{"compound": "SiO2/Si(001) (model 2)", "system": "regular Si-Si bond with added S (charge 0; 1.6 Å into the Si from the interface; nearest its centre are Si at 1.7 Å, Si at 1.7 Å and O at 2.1 Å) in a stack", "method": "PBEsol on HSE06 geometries", "remark": "atoms' shifts narrowly missed their lab check; one small model of the interface; the passivant doesn't stay bonded at the defect; the named bond stays whole, and another breaks", "initial-state Si 2p XPS shift produced by the defect at a single atomic site 4.2 Å from its center [eV]": 0.13, "defect-induced O 1s core-level binding energy shift (initial-state approximation, mean of 2 atoms at 4.8 Å from the defect centre) [eV]": -0.11, "initial-state Si 2p XPS shift produced by the defect at a single atomic site 5.0 Å from its center [eV]": -0.08, "initial-state O 1s XPS shift produced by the defect at a single atomic site 5.1 Å from its center [eV]": -0.05, "defect-induced ΔEB(Si 2p) (initial state, one atom 5.3 Å from the defect center, lower of 2 distinct values there) [eV]": -0.06, "defect-induced Si 2p BE shift without final-state effects (one atom 5.3 Å from the defect center, higher signed value of the 2 site types there) [eV]": 0.00}